| Compound | Space group | Functional | Volume [Å3/atom] |
|---|---|---|---|
| In₃B₂PSb₄ | R3m | DFT (PBE) | 26.8 |